Computed values

formula; case; method; remark; result
polar orthorhombic (Pca21) HfO2 with Al on 12.5% of the cation sites and compensating vacancies on 3.12% of the O sites, with the dopants filling adjacent cation planes in turn, normal to the polar phase's a axis; stress-free, Hf28Al4O62 cell; r2SCAN+rVV10; -; "direction-averaged clamped-strain static permittivity 22.9; low-frequency dielectric constant along [100], the long axis, at constant strain 17.8; εb at fixed strain (static) 23.8; polar-axis (c) static dielectric constant, strain-clamped 27.1"
clean strained Si(001)-(2×1), ε∥ = −1.5%; neutral Sb atom on Si's site, periodic surface cell, 2.29 nm²; r2SCAN+rVV10; -; "d_avg of the Sb–host bonds with Sb in atomic layer 6 2.54 Å; mean length of the Sb atom's bonds to the host (in the ninth atomic layer) 2.54 Å"
gaseous W(CO)3(PH3); name: tricarbonyl(phosphine)tungsten; binary-encounter-Bethe (BEB) theory on Hartree-Fock orbitals with an ωB97M-V threshold; "not checked against measurements; Hartree-Fock's electronic state may differ from DFT's"; "total electron-impact ionization cross section Q_ion(8 eV) 0.126 Å²; total electron-impact ionization cross section Q_ion(10 eV) 1.33 Å²; total electron-impact ionization cross section Q_ion(12 eV) 2.48 Å²; total electron-impact ionization cross section Q_ion(15 eV) 4.05 Å²; total electron-impact ionization cross section Q_ion(20 eV) 7.45 Å²; total electron-impact ionization cross section Q_ion(30 eV) 13.0 Å²"
a-SiO2 with a surface OH coverage of 4.1 per nm²; "MoF6 adsorbed on a full inhibitor layer of ethanol (bound by EtOH + OH* → C2H5O* + H2O; 3.4 per nm²), cell footprint 1.45 nm², gas pressure set to 10 Pa"; transition-state theory on HSE06-D3(BJ)//r2SCAN+rVV10; "not checked against measurements; one patch of a glass that a learned potential made; the slab has a lower form; with estimated vibrations"; log10 θeq of the intact molecule at 400 °C, neglecting reactions -9.2